| Formula | Symmetry | System | Method | Remark | ²⁹Si isotropic hyperfine coupling constant [MHz] | Silicon-29 dipolar hyperfine coupling constant (A∥ − A_iso)/2 [MHz] |
|---|---|---|---|---|---|---|
| diamond cubic Si | Fd-3m | interstitial C next to interstitial O, charge +1, spin 1/2, about Cs symmetry, nucleus: Si with 1 O at 1.77 Å, 1 C at 1.82 Å and 3 Si at 2.32 to 2.59 Å, 1.82 Å from the atom with the most spin, mean of 2 alike | PBEsol on HSE06 geometries | sensitive to the k-mesh; rough, as it's sensitive to the k-mesh; the isotropic part lacks core polarization | 11.5 | -0.24 |